{"compound": "*SiSiSi → *Si₂ + *Si over Mo(321)", "method": "harmonic transition-state theory on r2SCAN+rVV10//rev-vdW-DF2", "remark": "the same calculation in rev-vdW-DF2 missed its lab check on barriers; an adsorbate's atoms are at most weakly bonded to each other", "200 °C forward rate constant, log10(k/s⁻¹)": 7.7, "300 °C forward rate constant, log10(k/s⁻¹)": 8.6, "400 °C forward rate constant, log10(k/s⁻¹)": 9.2, "lg(k_rev/s⁻¹) at 300 °C, site-normalised, unit coverages": 7.8}
{"compound": "O loss from CH₃NC(CH₃)(O)NCH₃* to give Me-amd* + O* on the Ru(0001) facet", "system": "Me-amd: N,N'-dimethylacetamidinate", "method": "harmonic transition-state theory on rev-vdW-DF2", "remark": "this method missed its lab check on barriers", "200 °C forward rate constant, log10(k/s⁻¹)": 9.2, "300 °C forward rate constant, log10(k/s⁻¹)": 10.0, "400 °C forward rate constant, log10(k/s⁻¹)": 10.5, "lg(k_rev/s⁻¹) at 300 °C, site-normalised, unit coverages": -2.4}